{"formula": "silver tetraiodozincate", "sg": "Pmn2_1", "xc": "r²SCAN+rVV10 and r²SCAN", "maximum e33 over all directions [C/m²]": 0.17, "maximum longitudinal piezoelectric strain constant [pC/N]": 10.1, "largest shear piezoelectric strain coefficient [pC/N]": 20.6, "magnitude of dh [pC/N]": 4.4, "maximum longitudinal g coefficient [mV m/N]": 179, "maximum piezoelectric coupling k² for the thickness mode [%]": 1.3}